DFT results

Calculations on the reaction HCOOH* + Cl* → HCOO* + HCl* on Mo(110) precovered with 5.3 Cl per nm² (1.12 nm² cell) with harmonic transition-state theory on RPBE//rev-vdW-DF2 (remark: the layer rearranges into a higher form than its reference, and a lower one may exist; only an estimate, as no saddle converged) yield a log10 of the forward rate constant in s⁻¹ at 200 °C, per site at unit coverages of 4.1, a log10 of the forward rate constant in s⁻¹ at 300 °C, per site at unit coverages of 5.7 and a log10 of the forward rate constant in s⁻¹ at 400 °C, per site at unit coverages of 6.8.

Calculations on amidine formation on Ru(0001) via Me-amd(ad) + CH3OH(ad) → HMe-amd(ad) + CH3O(ad) (HMe-amd: N,N'-dimethylacetamidine, Me-amd: N,N'-dimethylacetamidinate) with harmonic transition-state theory on rev-vdW-DF2 (remark: this method missed its lab check on barriers) yield a log10 of the forward rate constant in s⁻¹ at 200 °C, per site at unit coverages of 11.2, a log10 of the forward rate constant in s⁻¹ at 300 °C, per site at unit coverages of 11.2, a log10 of the forward rate constant in s⁻¹ at 400 °C, per site at unit coverages of 11.1 and a log10 of the reverse rate constant in s⁻¹ at 300 °C, per site at unit coverages of 10.3.